Computed values

Sr3IrIn3Ge2 in P-62m / r2SCAN / ħω_p (intraband, unscreened): 3.06 eV / lowest principal unscreened plasma frequency: 2.33 eV / first (lowest) plasmon energy: 12.27 eV / solar absorptance of an opaque sample: 49 % / daylight transmittance of a 10 nm film: 23 % / width of the hyperbolic region: 0.04 eV